## Sr2CuOsO6 (I4/m), (100) surface, 8.0 Å film
HISS results
net magnetic moment μ: 0.17 μ_B/atom

## Mn2Ga5 (P4/mbm, tetragonal), (100) face, 13.0 Å film
DFT-r2SCAN results
work function φ: 4.18 eV

## TaNiAl2 (P4/mmm, tetragonal), (110) face, 8.0 Å film
r2SCAN+rVV10 results
surface formation energy: 2.26 J/m²

## La3Ru (Pnma, orthorhombic), platinum incorporated on the ruthenium sublattice (Pt_Ru), 1 in 8
DFT-HSE06 results
D(E) averaged from about 0.4 eV below to about 0.4 eV above EF: 0.899 states/eV per atom

## BaWO4 (C2/c, monoclinic), iridium incorporated on the tungsten sublattice (Ir_W), 1 in 4
r2SCAN+rVV10 results
total magnetic moment per cell: 1 Bohr magnetons
maximum atom-resolved spin moment: 0.384 Bohr magnetons

## Fe3Pt2Ni (P4/mmm, tetragonal), (101) face, 10.3 Å film
DFT-PBEsol results
work function φ: 4.63 eV

## V4Rh (C2/m), (001) surface, 7.9 Å film
PET-MAD-S 1.6 (machine-learned potential) results
surface formation energy: 2.84 J/m²

## WPt5 (R32, rhombohedral), neutral platinum-site vacancy (V_Pt) (next to 9 Pt and 3 W), 24-atom cell, W-rich
SOGGA results
formation enthalpy: 1.54 eV

## BN (F-43m, cubic), fluorine incorporated on the nitrogen sublattice (F_N), 1 in 16
SCAN results
computed widest band gap in the vicinity of the Fermi level: 3.082 eV
computed highest occupied to lowest unoccupied eigenvalue gap: 0.000 eV
experiment: undoped BN (cubic, F-43m): band gap = 6.4 eV

## Mn4FeNi15 (P4/mmm, tetragonal)
DFT (LDA) results
D(E) averaged from about 0.4 eV below to about 0.4 eV above EF: 1.003 states/eV per atom
DOS spin polarization near EF: -0.60 %
maximum atom-resolved spin moment: 3.350 Bohr magnetons

## BaAu3Si (I4mm), neutral C interstitial, 25-atom cell, from the pure elements
SevenNet-0 (machine-learned potential) results
formation enthalpy: 3.91 eV

## Sc2HfNiCu2Al3 (Amm2, orthorhombic), (010) face, 6.0 Å film
DFT-PBEsol results
computed bandgap energy: 0.00 eV